Calculated properties

| Compound | Symmetry | Method | Result |
|---|---|---|---|
| Tl3ZnBr5 | I4/mcm | r²SCAN+rVV10 shifted to the HSE06 gap | refractive index in the long-wavelength limit 2.18; electronic dielectric constant 4.77; n(589 nm) 2.28; optical anisotropy Δn in the long-wavelength limit 0.039; 589 nm birefringence 0.050; Abbe number 16 |
| rhombohedral calcium lanthanum oxide Ca3La4O9 | R3, rhombohedral | HSE06 | calculated electronic band gap 4.9 eV |